Computed values

ordered In$_{0.5}$Al$_{0.5}$P (space group P$\bar{4}$m2), Ni-on-In substitution (Ni$_{\mathrm{In}}$) | DFT-HSE06 (remark: this method missed its lab check) | highest stable charge 0.00 e | lowest stable charge -2 e
rhombohedral Bi$_{2}$Se$_{3}$ (space group R$\bar{3}$m), Ag-on-Bi substitution (Ag$_{\mathrm{Bi}}$) | r2SCAN+rVV10 with HSE06 band edges (remark: a further charge may be stable; this method missed its lab check) | highest stable charge 0.00 e | lowest stable charge -2 e
anatase TiO2 (space group I41/amd), Y on Ti's site | r2SCAN with HSE06 band edges (remark: a further charge may be stable; this method missed its lab check) | highest stable charge 2 e | lowest stable charge -1 e
cubic La$_{2}$O$_{3}$ (space group Ia$\bar{3}$), Al-on-La substitution (Al$_{\mathrm{La}}$), Wyckoff position 24d, coordinated by 6 O at an average distance of 2.45 Å | DD-RSH-CAM (remark: the carriers may be the host's own; a charge may not be stable; a further charge may be stable) | highest stable charge 2 e
rutile MgF$_{2}$ (space group P4$_{2}$/mnm), W in an interstitial position (W$_{\mathrm{i}}$) | r2SCAN with HSE06 band edges (remark: a lower state may be missing; a further charge may be stable; the carriers may be the host's own; a charge may not be stable) | highest stable charge 5 e
α-GeSe (space group Pnma), As-on-Se substitution (As$_{\mathrm{Se}}$) | DFT-HSE06 (remark: a charge may not be stable; not checked against measurements) | highest stable charge 1 e
tetragonal PbTiO3 (space group P4mm), Ca on Ti's site | r2SCAN with HSE06 band edges (remark: a further charge may be stable) | highest stable charge 0.00 e | lowest stable charge -2 e
cubic Sc$_{2}$O$_{3}$ (space group Ia$\bar{3}$), Fe-on-Sc substitution (Fe$_{\mathrm{Sc}}$), at the 8a Wyckoff position with 6 O nearest neighbours, average distance 2.12 Å | DFT-HSE06 (remark: a charge may not be stable; the carriers may be the host's own; this method missed its lab check) | highest stable charge 3 e